First-principles data

According to HSE, Na₃Ga₃Sb₄O₁₂ (I4̄3d) has a calculated band gap of 4.73 eV. According to r2SCAN+rVV10, PdH2TeO6 (P1) has an atomic volume of 10.5 Å³ per atom. According to r2SCANh, CdAl₃₁As₃₁Po (R3m) has a heat of formation of -0.62 eV/atom. At the r2SCAN+rVV10 level, the (001) face of NaTiSiSb (P4/nmm) shows a workfunction of 2.83 eV. At the r²SCAN level, Cd₂SnSF₄ (R3̄m) shows a heat of formation of -1.95 eV/atom. At the HSE06+D3 level, Zn₉O₈(OH)F (Cm) shows a heat of formation of -1.53 eV/atom. At the r²SCAN level, a neutral hafnium vacancy in Hf₇Pt₈AlGe₈ (F4̄3m) shows a change in net spin moment caused by a single vacancy of 0.00 Bohr magnetons. At the r2SCAN+U level, FeAuO₃ (Pnma) shows a density ρ of 8.58 g/cm^3 and a signed distance to the hull of all other phases (positive above) of 96 meV/atom. At the r²SCAN level, MoO₃ (molybdenum trioxide) (C2) shows an average surface energy of the equilibrium crystal shape of 0.16 J/m², a surface area fraction of the dominant form on the equilibrium crystal shape of 45 %, a Wulff shape flatness of 1.42 and an energy of formation for a particle 5 nanometres in size of -1.983 eV/atom. According to r²SCAN, MgH2 (P-3m1) has a density ρ of 1.21 g/cm^3, a signed distance to the hull of all other phases (positive above) of 71 meV/atom and an E_coh per atom of 2.32 eV/atom. Experiment gives MgH2 (P42/mnm) a cohesive energy of 2.27 eV per atom. Experiment gives MgH2 (β, rutile, P42/mnm) a density of 1.42 g/cm³ (from unit cell). According to r²SCAN, ScAu₃Zn₂ (P3̄m1) has a G of 37 GPa and a tensile modulus of 101 GPa. At the DD-RSH-CAM level, LiCa₆Mg₄ScS₁₂ (C2) shows a calculated band gap of 3.99 eV.